Computed values

* ilmenite-type ZnTiO3 (R-3): SevenNet-0 (machine-learned potential) E_form -2.42 eV/atom; vs experiment: formation enthalpy = -309.1 kcal/mol (298 K)